Relaxed structures from a DFT study of Mg on Al's site next to interstitial Cu in Al2O3 (R-3c)

They can include metastable forms and reference structures, such as a clean host or a free molecule. Learned potentials proposed many of the starting structures, and made any amorphous part.

A periodic cell (Al75CuMgO114, charge +1, net moment 1 μB), relaxed in r2SCAN:
191
Lattice="4.7594 10.9914 -4.332 7.1392 -9.6175 -4.332 -11.8986 -1.3739 -4.332" pbc="T T T"
O -0.728 -1.488 -11.914
O 1.649 0.102 -11.916
O -0.923 1.373 -11.91
Al -0.001 -0.002 -11.074
Al 0.004 -2.746 -10.585
Al -2.381 1.375 -10.59
Al 2.39 1.356 -10.615
O 3.186 2.814 -9.883
O 0.857 4.081 -9.869
O 0.929 -4.121 -9.755
O -1.652 -2.851 -9.751
O 5.5 1.249 -9.751
O -1.646 -5.368 -9.728
O -3.842 -4.107 -9.744
O 3.105 -2.858 -9.744
O -4.032 -1.261 -9.748
O 0.727 -1.263 -9.749
O 5.487 -1.266 -9.745
O -1.459 0.002 -9.749
O 3.303 -0.007 -9.747
O -4.031 1.262 -9.749
O 0.736 1.262 -9.747
O -1.664 2.858 -9.745
O -3.838 4.125 -9.745
O -1.655 5.385 -9.743
Al 4.768 2.739 -8.951
Al -4.773 -5.481 -8.907
Al 0.018 -5.491 -8.911
Al -2.381 -1.37 -8.907
Al 2.376 -1.376 -8.909
Al 7.133 -1.363 -8.897
Al -4.747 2.748 -8.901
Al -0.01 2.754 -8.937
Al -2.379 6.869 -8.906
Mg 2.396 4.104 -8.714
Al -4.774 -8.244 -8.414
Al -2.373 -4.109 -8.413
Al 2.383 -4.119 -8.421
Al -4.761 0.002 -8.424
Al -0.011 -0.001 -8.432
Al 4.758 0.001 -8.428
Al 9.521 0.001 -8.421
Al -2.38 4.123 -8.424
Al -4.759 8.238 -8.421
O -0.912 -9.652 -7.616
O -3.107 -8.371 -7.624
O -0.717 -6.75 -7.624
O -5.518 -6.749 -7.609
O -3.313 -5.49 -7.62
O 1.467 -5.494 -7.585
O -5.492 -4.224 -7.578
O -0.705 -4.21 -7.61
O 4.031 -4.229 -7.58
O -3.108 -2.635 -7.575
O 1.655 -2.638 -7.58
O 6.398 -2.625 -7.57
O -5.687 -1.369 -7.582
O -0.925 -1.37 -7.584
O 3.833 -1.365 -7.574
O 8.595 -1.372 -7.582
O -3.116 -0.116 -7.583
O 1.638 -0.133 -7.585
O 6.408 -0.109 -7.581
O -5.49 1.488 -7.586
O -0.748 1.478 -7.581
O 4.024 1.502 -7.583
O 8.798 1.482 -7.584
O -3.302 2.748 -7.58
O 1.431 2.682 -7.555
O 6.243 2.733 -7.592
O -5.479 4.013 -7.577
O -0.72 4.009 -7.57
O 4.128 4.033 -7.579
O 8.791 4.007 -7.584
O -7.872 5.603 -7.579
O -3.105 5.606 -7.575
O -5.681 6.864 -7.584
O -0.929 6.879 -7.577
O -3.111 8.128 -7.581
O 1.623 5.594 -7.5
Al -2.379 -6.872 -6.837
Al 2.376 1.303 -6.757
Al 4.833 5.531 -6.753
Al -7.143 -6.87 -6.745
Al 2.381 -6.872 -6.745
Al -4.76 -2.744 -6.74
Al 0.003 -2.74 -6.748
Al 4.751 -2.742 -6.733
Al 9.517 -2.723 -6.718
Al -7.125 1.368 -6.726
Al -2.401 1.364 -6.744
Al 7.16 1.362 -6.745
Al -4.756 5.496 -6.736
Al -0.074 5.52 -6.717
Al -2.373 9.613 -6.748
Cu 2.382 4.122 -6.523
Al 2.385 -9.622 -6.261
Al -4.774 -5.5 -6.275
Al 0.012 -5.479 -6.282
Al 4.756 -5.491 -6.25
Al -7.14 -1.381 -6.255
Al -2.379 -1.372 -6.26
Al 2.376 -1.389 -6.256
Al -4.756 2.749 -6.253
Al -0.05 2.697 -6.254
Al 4.84 2.749 -6.286
Al -2.4 6.883 -6.253
Al 7.161 6.879 -6.254
Al 7.131 -1.37 -6.25
Al 2.359 6.929 -6.244
Al -9.52 2.75 -6.108
O -1.647 -5.528 -5.539
O 3.112 -8.135 -5.421
O 0.928 -6.863 -5.426
O 5.675 -6.874 -5.418
O 3.113 -5.605 -5.416
O 7.852 -5.61 -5.396
O -8.787 -4.009 -5.412
O -4.026 -4.03 -5.399
O 0.736 -4.005 -5.413
O 5.483 -3.999 -5.419
O -6.215 -2.751 -5.416
O -1.447 -2.732 -5.416
O 3.301 -2.742 -5.41
O -8.793 -1.491 -5.427
O -4.027 -1.494 -5.416
O 0.733 -1.481 -5.413
O 5.482 -1.476 -5.411
O -6.407 0.106 -5.426
O -1.653 0.112 -5.417
O 3.105 0.135 -5.418
O -8.588 1.362 -5.4
O -3.842 1.368 -5.418
O 0.93 1.37 -5.394
O 5.682 1.375 -5.418
O -6.401 2.632 -5.419
O -1.668 2.632 -5.409
O 3.12 2.72 -5.421
O -4.029 4.234 -5.413
O 5.492 4.247 -5.402
O -1.468 5.498 -5.406
O 3.263 5.517 -5.353
O 0.716 6.752 -5.39
O 5.487 6.757 -5.419
O 3.114 8.364 -5.411
O 0.925 9.612 -5.419
O 0.704 4.193 -5.336
Al 4.758 -8.247 -4.575
Al -2.351 -4.113 -4.613
Al 2.387 -4.121 -4.576
Al -9.524 -0.019 -4.58
Al -4.759 -0.007 -4.578
Al -0.013 -0.011 -4.568
Al 4.761 0.006 -4.571
Al -2.392 4.117 -4.563
Al 4.763 8.249 -4.566
Al 2.361 4.142 -4.27
Al 2.392 -6.873 -4.103
Al -4.756 -2.751 -4.096
Al 0.007 -2.748 -4.094
Al 4.758 -2.739 -4.087
Al 2.352 1.341 -4.064
Al -7.132 1.36 -4.086
Al -2.385 1.372 -4.09
Al -0.033 5.517 -4.056
Al 4.787 5.503 -4.071
O 1.684 -5.379 -3.254
O -5.481 -1.269 -3.254
O 4.024 -1.252 -3.252
O -3.301 -0.003 -3.254
O -5.486 1.256 -3.25
O -0.732 1.259 -3.252
O 4.018 1.283 -3.267
O -3.11 2.858 -3.251
O -0.93 -4.137 -3.246
O 3.842 -4.111 -3.246
O -3.104 -2.869 -3.248
O 1.65 -2.862 -3.244
O -0.731 -1.269 -3.249
O 1.449 -0.015 -3.242
O 1.66 2.837 -3.191
O -0.926 4.121 -3.237
O 3.845 4.144 -3.191
O 1.616 5.392 -3.175
Al -2.38 -1.361 -2.411
Al 2.378 -1.379 -2.402
Al -0.021 2.736 -2.388
Al -0.003 -0.008 -1.918
O 0.921 -1.379 -1.081
O -1.652 -0.112 -1.085
O 0.72 1.476 -1.086

A periodic cell (Al75CuMgO114), relaxed in r2SCAN:
191
Lattice="4.7594 10.9914 -4.332 7.1392 -9.6175 -4.332 -11.8986 -1.3739 -4.332" pbc="T T T"
O -0.731 -1.485 -11.914
O 1.66 0.093 -11.861
O -0.93 1.375 -11.9
Al -0.015 -0.007 -11.059
Al 0.001 -2.752 -10.586
Al -2.383 1.376 -10.586
Al 2.379 1.374 -10.477
O 3.104 -2.866 -9.753
O -1.655 2.865 -9.753
O -1.648 -5.369 -9.745
O -3.838 -4.118 -9.743
O 0.922 -4.125 -9.746
O -1.65 -2.854 -9.749
O -4.028 -1.263 -9.75
O 0.722 -1.269 -9.749
O 5.493 -1.265 -9.75
O -1.463 -0.004 -9.75
O 3.309 -0.01 -9.734
O -4.027 1.263 -9.747
O 0.716 1.26 -9.734
O 5.496 1.26 -9.749
O 3.112 2.871 -9.734
O -3.838 4.117 -9.746
O 0.919 4.13 -9.749
O -1.654 5.385 -9.746
Al -4.764 -5.488 -8.901
Al 0.002 -5.491 -8.903
Al -2.382 -1.375 -8.905
Al 2.375 -1.388 -8.909
Al 7.14 -1.375 -8.905
Al -4.757 2.745 -8.905
Al -0.011 2.758 -8.909
Al 4.773 2.751 -8.909
Al -2.378 6.865 -8.903
Al -4.782 -8.233 -8.408
Al -2.376 -4.122 -8.424
Al 2.379 -4.125 -8.423
Al -4.757 -0.008 -8.425
Al -0.012 0 -8.417
Al 4.764 -0.01 -8.417
Al 9.516 0.003 -8.424
Al -2.383 4.123 -8.423
Al 2.385 4.131 -8.417
Al -4.759 8.219 -8.408
O -5.496 -6.754 -7.574
O -0.724 -6.753 -7.568
O -3.301 -5.495 -7.582
O 1.46 -5.497 -7.582
O -5.489 -4.237 -7.58
O -0.727 -4.232 -7.583
O 4.023 -4.233 -7.579
O -3.099 -2.641 -7.581
O 1.648 -2.644 -7.585
O 6.413 -2.635 -7.582
O -5.649 -1.398 -7.584
O -0.923 -1.374 -7.58
O 3.845 -1.403 -7.611
O 8.595 -1.363 -7.581
O -3.109 -0.115 -7.582
O 1.652 -0.124 -7.619
O 6.41 -0.113 -7.58
O -5.462 1.49 -7.58
O -0.758 1.493 -7.611
O 4.04 1.493 -7.619
O 8.787 1.486 -7.583
O 6.224 2.749 -7.585
O -3.298 2.753 -7.579
O 1.446 2.752 -7.619
O -5.489 4.01 -7.58
O -0.735 4.016 -7.585
O 4.051 4.031 -7.611
O 8.789 4.013 -7.582
O -7.865 5.608 -7.58
O -3.111 5.605 -7.582
O 1.651 5.607 -7.58
O -5.682 6.861 -7.574
O -0.922 6.866 -7.583
O -3.107 8.125 -7.568
O -0.912 -9.601 -7.529
O -3.129 -8.355 -7.529
Al 2.379 1.374 -6.808
Al -7.144 -6.868 -6.738
Al -2.379 -6.854 -6.727
Al 2.383 -6.867 -6.738
Al -4.741 -2.761 -6.742
Al -0.001 -2.749 -6.739
Al 4.762 -2.749 -6.743
Al 9.52 -2.726 -6.742
Al -7.091 1.397 -6.741
Al -2.383 1.371 -6.743
Al 7.139 1.374 -6.739
Al -4.76 5.491 -6.738
Al -0.001 5.496 -6.739
Al 4.758 5.499 -6.743
Al -2.367 9.608 -6.727
Al 2.381 -9.615 -6.254
Al -4.764 -5.496 -6.254
Al 0.003 -5.494 -6.254
Al 4.744 -5.483 -6.255
Al -7.088 -1.382 -6.263
Al -2.38 -1.375 -6.255
Al 2.387 -1.386 -6.275
Al 7.139 -1.374 -6.255
Al -0.014 2.746 -6.275
Al -9.538 2.797 -6.263
Al -4.741 2.754 -6.255
Al 4.765 2.76 -6.275
Al 7.135 6.85 -6.255
Al -2.381 6.866 -6.254
Al 2.379 6.869 -6.255
O 3.172 0.073 -5.534
O 0.856 1.337 -5.534
O 3.109 2.711 -5.534
O 3.11 -8.131 -5.414
O 0.929 -6.87 -5.421
O 5.666 -6.86 -5.414
O -1.652 -5.602 -5.418
O 3.104 -5.605 -5.414
O 7.858 -5.606 -5.394
O -8.792 -4.029 -5.414
O -4.027 -4.014 -5.417
O 0.727 -4.015 -5.415
O 5.487 -4.01 -5.413
O -6.206 -2.759 -5.413
O -1.461 -2.751 -5.418
O 3.3 -2.754 -5.415
O -4.027 -1.489 -5.411
O 0.728 -1.495 -5.425
O 5.494 -1.493 -5.415
O -6.405 0.119 -5.394
O -1.661 0.109 -5.415
O -3.836 1.374 -5.413
O 5.689 1.379 -5.425
O -6.394 2.644 -5.414
O -1.656 2.64 -5.415
O -4.027 4.235 -5.414
O 0.72 4.238 -5.425
O 5.493 4.235 -5.415
O -1.461 5.499 -5.415
O 3.304 5.504 -5.415
O 0.727 6.761 -5.418
O 5.487 6.756 -5.413
O 3.104 8.353 -5.411
O 0.916 9.615 -5.417
O -8.735 -1.525 -5.34
O -8.591 1.441 -5.34
Al 4.754 -8.244 -4.571
Al -2.38 -4.121 -4.573
Al 2.375 -4.123 -4.573
Al -4.751 -0.001 -4.569
Al 0.001 0.001 -4.596
Al 4.757 0 -4.596
Al -2.379 4.125 -4.573
Al 2.38 4.12 -4.596
Al 4.753 8.236 -4.569
Al -9.519 0 -4.33
Mg 2.379 1.374 -4.328
Al 2.382 -6.869 -4.091
Al -4.762 -2.752 -4.092
Al -0.008 -2.747 -4.093
Al 4.757 -2.746 -4.093
Al -7.119 1.387 -4.076
Al -2.378 1.374 -4.093
Al 0.004 5.501 -4.093
Al 4.758 5.493 -4.093
O -5.489 -1.264 -3.25
O -0.767 -1.28 -3.252
O 1.655 5.425 -3.252
O 1.653 -5.391 -3.247
O -0.925 -4.12 -3.25
O 3.837 -4.122 -3.248
O -3.118 -2.866 -3.249
O 1.642 -2.885 -3.248
O 4.024 -1.259 -3.247
O 1.399 -0.11 -3.248
O -3.305 0.002 -3.248
O -5.482 1.266 -3.242
O -0.723 1.265 -3.247
O 4.154 1.266 -3.248
O -3.109 2.859 -3.248
O 1.585 2.965 -3.248
O -0.941 4.142 -3.248
O 3.836 4.115 -3.247
Al -2.401 -1.384 -2.41
Al 2.375 -1.428 -2.409
Al -0.045 2.778 -2.409
Cu 2.379 1.374 -2.179
Al -0.034 -0.041 -1.931
O 0.925 -1.383 -1.062
O -1.667 -0.116 -1.081
O 0.667 1.457 -1.008
